Computed values

We ran PET-OMat-S (machine-learned potential) on Co2Ni3Pt5Cu6 [P1] and found that its volume is 12.8 Å³ per atom.